* isolated Ti⁰–Pd⁰ atom pair, for the lowest state found, signed by the polarity of the palladium end: scalar-relativistic r²SCAN dipole moment at R = 0.25 Å 0.36 D, dipole moment at R = 0.3 Å -0.03 D, dipole moment at R = 0.35 Å -1.44 D, dipole moment at R = 0.4 Å -3.23 D, dipole moment at R = 0.45 Å -4.74 D, dipole moment at R = 0.5 Å -3.18 D
* layered hexagonal (held flat) AlN with Dy on 33.3% of the cation sites, stress-free, one quasi-random Al32Dy16N48 cell: DFT-LDA (remark: not checked against measurements) total energy relative to the wurtzite structure 186.1 meV per formula unit
* the reaction SiH3OC(CH3)(CHC(CH3)(O))* → SiH2OC(CH3)(CHC(CH3)(O))* + H* on Co(0001): harmonic transition-state theory on RPBE//rev-vdW-DF2 (remark: the path may rise further; it probably has a faster way to split; only an estimate, as no saddle converged; further bonds break past the saddle) base-10 logarithm of the per-site reverse rate constant in s⁻¹ at 300 °C and unit coverages 0.6, log10 of the reactive sticking coefficient at 300 °C -11.3
* amorphous Si3N4 with 4.3 NH2 and 4.3 NH per nm², reaction [C5H9O2]* + Mo(CO)6 → [C5H9O2]Mo(CO)5* + CO at a full inhibitor layer of pivalic acid (bound by tBuCOOH + NH2* → C5H9O2* + NH3; 3.4 per nm²), less one molecule per cell,, 1.16 nm² cell: rev-vdW-DF2//r²SCAN+rVV10 (remark: not checked against measurements; its edge-sharing tetrahedra may be unusually reactive; one patch of a glass that a learned potential made; the slab has a lower form) ΔETS (vs. separated reactants) 0.96 eV, reaction barrier from the adsorbed state 1.47 eV, final-state energy with products adsorbed, relative to reactants at infinite separation 0.55 eV, overall energy change of reaction from isolated reactants to isolated products 0.56 eV
* cubic ruthenium aluminide (RuAl) [No. 221], [001] step on the (110) surface, vicinal (430), terrace width = 14.7 Å, step height = 1 layer, unreconstructed, minimum-energy edge termination (PBEsol, midpoint μ), CN_min = 8 (Al), Al excess vs bulk + terraces = 0.5 atoms/period, site: Al with CN = 11, r_cut = 3.09 Å: GGA-PBEsol outward displacement from the bulk position normal to the vicinal surface 0.02 Å, average bond length change relative to bulk 0.3 %
* bare TiN(100), reaction [C4H9S]* + Mo(NtBu)2(NMe2)2 → NMe2* + [C4H9S]Mo(NtBu)2(NMe2) (Mo(NtBu)2(NMe2)2 = bis(tert-butylimido)bis(dimethylamido)molybdenum) at a full inhibitor layer of butanethiol (bound by BuSH → C4H9S* + ½ H2; 5.6 per nm²), less one molecule per cell,, 1.78 nm² cell, gas at 10 Pa: transition-state theory on rev-vdW-DF2//r²SCAN+rVV10 (remark: not checked against measurements; from a constrained structure, not a true saddle; its electronic state is in doubt; the reference layer relaxed to a lower form; with estimated vibrations) log10 of the rate constant from the adsorbed state in s⁻¹ at 250 °C -51.1
* one Cl atom replacing one O atom in amorphous Ga-Zn oxide (Ga:Zn atomic ratio 1:5), fourfold oxygen site, Zn–O bonds of 1.90, 1.95, 1.99 and 2.06 Å before substitution, εF at the CBM, ½Cl2 and ½O2 as references: DD-PBE0 (remark: a learned potential made the glass; not checked against measurements; one site in one model; includes a lasting rearrangement of the glass) defect formation energy E^f[X^q] for q = -1 2.40 eV
* the reaction CCO* → CO* + C* on Ni(111): rev-vdW-DF2 (remark: this method missed its lab check) forward barrier Ea,fwd, referenced to the adsorbed reactant 0.92 eV
* amorphous InGaZnO4 quenched at 3 K/ps, In atom (bonded to 6 O; 3.71 Å from the defect) at interstitial H (charge -1; as H on metal; nearest metals In at 1.9 Å, In at 2.0 Å, Ga at 2.7 Å, Ga at 2.8 Å and Zn at 3.0 Å): LAK on r²SCAN geometries (remark: such values missed their lab check, which had only other elements; a learned potential made the glass; usually not the lowest form at this charge) quadrupole coupling constant C_Q of ¹¹⁵In -213 MHz
* wurtzite aluminum nitride, carbon at an interstitial site, N↑ − N↓ equivalent to 0 μB at q = +4 and 1 μB at q = +3: r²SCAN (remark: one charge is never the lowest (negative U); the same atoms are lower as another defect; an unsure charge correction; such values missed their lab check) free-to-bound emission linewidth at 0 K (electron capture in charge state +4) 0.61 eV
* O vacancy next to 2 substitutional N on 2 neighboring O sites, near the interface of amorphous Al2O3 on amorphous InGaZnO4, within non-crystalline InGaZnO4, 0.7 Å from interface no. 2: HISS (remark: one site in one model; shallow levels aren't counted; the defect moves or rebonds away from this site; includes a wider rearrangement of the stack) stable charge state at the a-InGaZnO4 VBM 4 e, stable charge state with the Fermi level at the conduction band minimum of a-InGaZnO4 0.00 e
* uptake of one H2O molecule by [Ti(C2H3O2)(OH)3(H2O)](aq) yielding [TiO(C2H3O2)(OH)2(H2O)2]⁻(aq) plus H⁺(aq), ligand, in any protonation state: acetate: ωB97M-V/SMD//B3LYP-D4 with 12 explicit outer waters (remark: this method missed its lab check; the method's mean absolute error on like measurements is 1.6 log units) acid dissociation exponent at 25 °C 7.4, standard reaction free energy ΔG° at 25 °C 42.0 kJ/mol
* Mo(N(CH3)2)4 adsorbed on Mo(110) precovered with 1.7 N(CH3)2 per nm², 1.75 nm² cell: optB88-vdW//rev-vdW-DF2 (remark: the same calculation in rev-vdW-DF2 missed its lab check on clean surfaces) chemisorption or physisorption energy (negative if bound) -3.69 eV
* neutral Ga–P bond hydrolysis in Ga(OH)2(H2O)–PH2 (GaP cluster model) in water, hydrolysis in pure water, 3 additional explicit water molecules: r²SCAN-D4/SMD//B3LYP-D4 (remark: this method missed its lab check; the metal has fewer neighbors than in many solids, so may react far more easily than its film; the metal may hold too few waters; ωB97M-V's barriers on metals are below measured ones) Gibbs free energy barrier at 25 °C (largest rise from the reactants or any preceding minimum) 55.0 kJ/mol, log10 of the Eyring rate constant per bond (s⁻¹) in pure water at 25 °C 3.2
* monoclinic HfO2 [P21/c], F on O's site next to a vacancy of O, on the O site with 4 Hf neighbours at a mean 2.20 Å and the O site with 3 Hf neighbours at a mean 2.08 Å, net spin 0 μB at charge -1 and 1 μB at charge -2: DD-r²SCAN (remark: a lower electronic state was found; such values missed their lab check) E_rel (q = -1, from the q = -2 geometry) 0.88 eV, Huang–Rhys factor in charge state -1, starting from the geometry of charge state -2 26, effective mode energy in charge state -1, one-dimensional -1/-2 configuration coordinate 26 meV, effective mode energy in charge state -2, one-dimensional -1/-2 configuration coordinate 26 meV
* amorphous 3:1:2 indium-gallium-zinc oxide, H atom (of a hydroxyl; nearest O at 0.999 and 1.64 Å; its O has In at 2.21 Å (which has 6 O), In at 2.21 Å (5 O), In at 2.21 Å (6 O)) at interstitial H (charge +1; as a hydroxyl; nearest metals Ga at 2.4 Å, In at 2.6 Å, In at 2.6 Å, Zn at 2.7 Å and In at 2.8 Å): LAK on r²SCAN geometries (remark: such values missed their lab check, which had only other elements; a learned potential made the glass) C_Q(²H) 0.191 MHz, asymmetry parameter η of the electric field gradient tensor 0.06
* cubic nickel monoaluminide (NiAl) [No. 221], under equibiaxial tensile strain in the (111) plane, relaxed along the normal: r²SCAN (remark: not checked against measurements; approximate; only a few wavevectors were tested) true stress at the onset of the first instability (soft phonon mode) 22.9 GPa, biaxial engineering strain at first instability 8.1 %
* gas-phase reaction ZnMePh → ZnMe + Ph: ωB97M-V//PBE0-D3(BJ) (remark: not checked against measurements) reaction enthalpy for bond cleavage at 298 K 347.4 kJ/mol, Gibbs free energy of reaction at 298 K and 1 bar 298 kJ/mol, Gibbs free energy of reaction at 500 K and 1 bar 262 kJ/mol, Gibbs free energy of reaction at 700 K and 1 bar 226 kJ/mol
* reaction Ni(iPr-amd)* → Ni(CH3CH(CH3)NC(CH2)NCH(CH3)CH3)* + H* on Ni/Si-terminated NiSi(111), iPr-amd: N,N'-diisopropylacetamidinate: harmonic transition-state theory on RPBE//rev-vdW-DF2 log10(k1/s⁻¹), forward step, T = 200 °C -9.2, log10(k1/s⁻¹), forward step, T = 300 °C -5.5, log10(k1/s⁻¹), forward step, T = 400 °C -2.9, base-10 logarithm of the per-site reverse rate constant in s⁻¹ at 300 °C and unit coverages -2.9
* bare β-Ga2O3(010), reaction GaCl3(PMe3)* + PMe3(g) → GaCl3(PMe3)2* at a top Ga atom (originally bonded to 3 O), 1.37 nm² cell: HSE06-D3(BJ)//r²SCAN+rVV10 (remark: not checked against measurements; a state may be metastable; the surface is metastable, as it has a lower form) reaction energy ΔE for taking up the ligand -0.81 eV
* the reaction CF2C(O)CC(CF3)O* → CF3C(O)CC(CF)O* + F* on Cu(111): RPBE//rev-vdW-DF2 forward barrier Ea,fwd, referenced to the adsorbed reactant 0.92 eV
* Si0.5Ge0.5(100)-(2×1) with the dangling bond of each dimer atom saturated by one H, reaction Ge-H* + aniline → Ge-NHPh* + H2, 1.22 nm² periodic slab model: HSE06-D3(BJ)//r²SCAN+rVV10 (remark: r2SCAN+rVV10 missed its lab check on barriers; from a constrained structure, not a true saddle; one random arrangement of the alloy) reaction barrier from the adsorbed state 2.12 eV, ΔETS (vs. separated reactants) 1.61 eV
* TiAl3 [I4/mmm], N migration by the interstitial mechanism, at the highest saddle for diffusion in three dimensions, N next to 3 Al and 1 Ti: r²SCAN Bader charge on N -2.37 e, Bader atomic volume of nitrogen 14.7 Å³
* appearance of As⁺ from gas-phase AsBr under electron impact (co-products: Br + 2 e⁻): ωB97M-V//ωB97X-D3(BJ) (remark: not checked against measurements; an atom's spin-orbit lowering may be too small) Eth (thermochemical, 0 K) 12.18 eV
* gas-phase ion-pair formation e⁻ + AlMe3(thf) → AlMe3⁻ + THF⁺ + e⁻, thf: tetrahydrofuran: B2GP-PLYP-D3(BJ)//ωB97X-D3(BJ) (remark: not checked against measurements) Eth (thermochemical, 0 K) 10.43 eV
* GeBr2I⁻ formation by electron attachment to gas-phase GeBr2I2 with loss of a neutral iodine atom: B2GP-PLYP-D3(BJ)//ωB97X-D3(BJ) (remark: not checked against measurements) Eth (thermochemical, 0 K) -1.35 eV
* 3-atom Cu cluster on a free-standing MoS2 monolayer with 1/16 of the top-layer S atoms removed, non-reacted adsorption configuration: GGA-PBEsol (remark: the same calculation in r2SCAN+rVV10 missed its lab check) energy of the heaped or upright form less the flat-lying form 0.22 eV
* gaseous CrOF4, name: tetrafluorooxochromium: B2GP-PLYP-D3(BJ)//ωB97X-D3(BJ) (remark: not checked against measurements; the double hybrid and the other functionals disagree) ionization energy (adiabatic, cation rearranged) 14.81 eV
* substitutional N at the O site in a-InGaZnO with In:Ga:Zn = 4:2:3, O site with O–In bonds of 2.07, 2.10 and 2.17 Å before defect formation, εF at the CBM, μ = ½E(N2) and ½E(O2): HSE (remark: a learned potential made the glass; not checked against measurements, and a related check on crystals missed; a single hole may be bound too weakly; one site in one model) defect formation energy E^f[X^q] for q = 0 4.68 eV
* HfCp(NMe2)3 adsorbed on amorphous SiO2 with 4.1 Si-CH3 per nm², molecular adsorption, coverage 0.69 nm⁻²: r²SCAN+rVV10 (remark: one small patch, and a learned potential made the glass) shortest adsorbate-surface Hf(ads)···H(surf) contact (non-bonded) 3.44 Å, maximum change in Hf–C bond length upon adsorption 0.032 Å, maximum change in C–N bond length upon adsorption -0.010 Å
* amorphous 1:1:4 indium-gallium-zinc oxide, O atom (bonded to 4 Zn at 1.90 to 2.05 Å), defect-free, melt-quenched sample 3: r²SCAN (remark: such values missed their lab check; a learned potential made the glass) C_Q(¹⁷O) 2.68 MHz, asymmetry parameter η of the electric field gradient tensor 0.88
* the gas-phase reaction Ru3F15 → 3 RuF5: r²SCAN-D4//PBE0-D3(BJ) (remark: not checked against measurements; a ground state's spin is unsure) ΔH_diss at 298 K 327.5 kJ/mol